Computed values

formula, case, method, relative electronic energy of the triplet (singlet = 0) [eV]
gaseous IrOF4⁺, "singlet, cation of: tetrafluorooxoiridium", B2GP-PLYP-D3(BJ)//ωB97X-D3(BJ), 1.03
gaseous ReO2Me, name: methyldioxorhenium, PBE0-D3(BJ)//ωB97X-D3(BJ), 0.07